Calculated properties

Formula, Case, Theory, Remark, Fermi-referenced Ta 4f7/2 XPS binding energy calibrated to a single measured peak [eV]
"bare cubic TaN(100), distorted", "surface Ta atom (bonded to 5 N, and to C of the adsorbate; 0.6 Å below the adsorbate-free surface's top heavy atom; one of 2 alike) beside intact adsorbed hexafluoroacetylacetone (enol), coverage 0.65 per nm²", PBEsol ΔSCF on r2SCAN+rVV10 geometries, "its lab check passed, but had no case like this; the thin slab distorts; the surface is metastable, as it has a lower form; the slab is probably too thin, so it may be 0.4 eV off; its calibration, in a metal, may not carry over", 23.62